Computed values

We ran r²SCAN+rVV10 on Ca3IrO5 (Pmma, no. 51) and found that its maximum local magnetic moment is 0.47 Bohr magnetons, its saturation magnetic polarisation J_s is 0.00 T and its energy change from FM to the most stable non-FM ordering is -6 meV per magnetic atom.
When Bi2Mn4O9 (C2/c, no. 15) is calculated with DFT-HSE06, the maximum local magnetic moment is 3.34 Bohr magnetons, the saturation magnetic polarisation J_s is 0.00 T and the energy change from FM to the most stable non-FM ordering is -45 meV per magnetic atom.